Simulation summary

rev-vdW-DF2//r2SCAN+rVV10 run on adsorbate-free MgO(100), etch step *Mg + *OH + HF(g) → *Mg-F + H2O(g) (HF turning OH into H2O; once the site has reacted with 1 HF), 1.41 nm² cell (remark: not checked against measurements) finished: energy of adsorption before reaction (negative = favourable) = -1.17 eV, ΔE_rxn with reactants and products at infinite separation = -0.34 eV
r2SCAN+rVV10 run on Ge(100)-(2×1):H with one H per dimer atom, reaction Ge-H* + SiH3Me → Ge-SiH2Me* + H2 (SiH3Me = methylsilane), 1.28 nm² cell (remark: not checked against measurements; other bonds change too) finished: ΔE_rxn (separated reactants → adsorbed products) = -0.39 eV, reaction energy between isolated reactants and isolated products = -0.34 eV, desorption energy E_des of the gas-phase product = 0.05 eV